First-principles data

Ta4Co3Ir3Al6 [C2] by optB88-vdW => electronic density of states near the Fermi level (within about 0.4 eV) 0.824 states/eV per atom, electron spin polarization in an energy window around E_F -5.30 %, maximum site-projected spin moment 0.774 Bohr magnetons
Co-Pt-Ni compound Co4PtNi4 [I4/mmm] by r2SCAN => net magnetic moment μ 1.18 μB per atom
Nb-Mn-Pt-Al compound NbMnPtAl [F-43m] by PBEsol => volume per atom 14.3 Å^3/atom
α-antimony(III) telluride by evGW0@r2SCAN => calculated smallest valence-to-conduction band gap at the same k-point 0.357 eV